With r2SCAN, we obtain for SrCo4O8 (space group R-3m) a lattice constant a of 5.585 Å and a lattice constant c of 17.53 Å.
With r2SCAN, we obtain for tantalum on the yttrium site ($\mathrm{Ta_{Y}}$) in tetragonal YAuO (space group P4/nmm) (substitution level 1/8) a lattice constant a of 3.803 Å, a lattice constant c of 7.158 Å, a mean distance from the doped site to its 4 nearest neighbours of 1.955 Å and a change in volume per atom of -2.893 %.
Calculations on Gd substituting for Ba in cubic perovskite BaNbO3 (space group Pm-3m) (1 in 8) with HSE06 (remark: doubtful) yield a spin polarisation near the Fermi level of 5.24 % and a net spin moment of the cell of 6.741 μB.
Calculations on tetragonal SrZnCl$_{4}$ (space group I4$_{1}$/a) with MS0 yield an energy of formation of -1.95 eV/atom.